At the MACE-MPA-0 (machine-learned potential) level, VTi$_{5}$Al$_{2}$ (R$\bar{3}$m) (remark: without LO-TO splitting) shows a highest Γ-point phonon frequency of 318 cm^-1.

At the PBEsol level, NiCu$_{6}$Al$_{7}$ (P2/m) (remark: without LO-TO splitting) shows a highest Γ-point phonon frequency of 335 cm^-1.

At the HSE12s level, NiWSb2 (P63/mmc) (remark: without LO-TO splitting) shows a highest Γ-point phonon frequency of 232 cm^-1.

According to SevenNet-l3i5 (machine-learned potential), GdAgO$_{2}$ (P6$_{3}$/mmc) (remark: without LO-TO splitting) has a highest Γ-point phonon frequency of 613 cm^-1.

At the PBEsol level, Hg$_{2}$Zn$_{4}$SeTe$_{5}$ (P3m1) (remark: without LO-TO splitting) shows a highest Γ-point phonon frequency of 217 cm^-1.

According to SevenNet-0 (machine-learned potential), CoPtNi2Ge2 (P4mm) (remark: without LO-TO splitting) has a highest Γ-point phonon frequency of 296 cm^-1.

According to PBEsol, Ga$_{2}$Si$_{2}$O$_{7}$ (C2/m) (remark: without LO-TO splitting) has a highest Γ-point phonon frequency of 1197 cm^-1.

According to PBEsol, RaSnF₆ (R-3, no. 148) (remark: without LO-TO splitting) has a highest Γ-point phonon frequency of 552 cm^-1.

At the PBEsol level, MnCoZrSi2 (I-4m2) (remark: without LO-TO splitting) shows a highest Γ-point phonon frequency of 445 cm^-1.

According to PBEsol, RuCoCu$_{2}$Al$_{6}$ (P3m1) (remark: without LO-TO splitting) has a highest Γ-point phonon frequency of 393 cm^-1.

According to SevenNet-l3i5 (machine-learned potential), Rb2PbF2I4 (I4/mmm) (remark: without LO-TO splitting) has a highest Γ-point phonon frequency of 379 cm^-1.

At the PBEsol level, MgHgPb$_{2}$As$_{4}$ (I$\bar{4}$) (remark: without LO-TO splitting) shows a highest Γ-point phonon frequency of 283 cm^-1.

At the MACE-MPA-0 (machine-learned potential) level, K$_{2}$BiRuO$_{6}$ (Fm$\bar{3}$m) (remark: without LO-TO splitting) shows a highest Γ-point phonon frequency of 618 cm^-1.

At the PBEsol level, AgSbO (Pnma) (remark: without LO-TO splitting) shows a highest Γ-point phonon frequency of 585 cm^-1.

According to optB88-vdW, Ag2TeI6 (R-3) (remark: without LO-TO splitting) has a highest Γ-point phonon frequency of 150 cm^-1.

According to PBEsol, Y2HgAl (P4/mmm) (remark: without LO-TO splitting) has a highest Γ-point phonon frequency of 234 cm^-1.